{"formula": "amorphous GaZnO_x (Ga/Zn = 5/1)", "case": "O atom (of those within 4 Å) whose 1s level changes most at interstitial H (charge -1)", "xc": "r2SCAN meta-GGA", "remark": "such values missed their lab check; a learned potential made the glass; some sites include a lasting rearrangement of the glass; most sites probably have a lower form", "size of the quadrupole coupling C_Q of ¹⁷O (mean over the 4 sites where it's bonded to 3 Ga and 1 Zn) [MHz]": 3.40}
{"formula": "amorphous oxide with a metal composition of In:Ga:Zn = 1:2:1", "case": "O atom (of those within 4 Å) whose 1s level changes most at interstitial H (charge -1)", "xc": "r2SCAN meta-GGA", "remark": "such values missed their lab check; a learned potential made the glass; most sites include a lasting rearrangement of the glass; most sites probably have a lower form", "size of the quadrupole coupling C_Q of ¹⁷O (mean over the 4 sites where it's bonded to 1 In, 2 Ga and 1 Zn) [MHz]": 2.87, "size of the quadrupole coupling C_Q of ¹⁷O (mean over the 3 sites where it's bonded to 1 In, 1 Ga and 1 Zn) [MHz]": 4.90}